Computed values

r2SCAN+U predicts that AcMnGeO5 in C2/c, #15 has a mean net atomic charge of Mn from Bader analysis of 1.86 e, a mean net atomic charge of Ac from Bader analysis of 2.37 e, a mean net atomic charge of Ge from Bader analysis of 2.40 e and a mean net atomic charge of O from Bader analysis of -1.32 e.
HSE06 predicts that C20H15N2OP in P-1, #2 has a calculated smallest direct band-gap energy Eg,dir of 3.83 eV and a calculated Eg (with SOC) of 3.81 eV.
r2SCAN gives Y4Cu2AuZn in R-3m, #166 an incompressibility of 77 GPa.
r2SCAN gives CoPd4Cu in P4/mmm an E_form of -0.05 eV atom⁻¹.
r2SCAN gives LaCo2Si in P63/mmc, #194 an E_form of -0.38 eV atom⁻¹.
r2SCAN+rVV10 gives K2SnSb2Se6 in P-3, #147 an E_form of -0.71 eV atom⁻¹.
r2SCAN predicts that SrPdZn in P63/mmc, #194 has an E_form of -0.57 eV atom⁻¹.
r2SCAN predicts that SrMg2Cu2 in C2/m, #12 has an incompressibility of 40 GPa.
r2SCAN gives Sc4MgZn in P4/mmm, #123 an average Bader volume of Sc of 18.3 Å³, an average Bader volume of Mg of 28.3 Å³ and an average Bader volume of Zn of 26.9 Å³.
r2SCAN+rVV10 predicts that Ba3Pt2Bi7 in P2/m, #10 has a mean net atomic charge of Ba from Bader analysis of 1.27 e, a mean net atomic charge of Pt from Bader analysis of -1.03 e and a mean net atomic charge of Bi from Bader analysis of -0.25 e.
r2SCAN+rVV10 gives NaGaBr3 in P21/m, #11 an average Bader volume of Na of 9.5 Å³, an average Bader volume of Ga of 16.1 Å³ and an average Bader volume of Br of 40.4 Å³.
r2SCAN gives MgIr3B2 in P6/mmm, #191 an ε2 at 3 eV excluding the intraband (Drude) term of 14 and an ε2 at 5 eV excluding the intraband (Drude) term of 11.